{"formula": "orthorhombic hafnium zirconium oxide HfZrO4", "sg": "Cmmm", "xc": "DFT-PBE", "relative energy E_rel (reference: Pban structure) [meV atom⁻¹]": -11.37}